{"formula": "YCoRhB2C", "sg": "I-4m2, no. 119", "xc": "r2SCAN", "mixing energy relative to YRh2B2C and YCo2B2C in the I4/mmm structure [meV atom⁻¹]": 4.103}